RbLiCu2Cl4 [I222] | r2SCAN+rVV10 | formation energy -1.40 eV per atom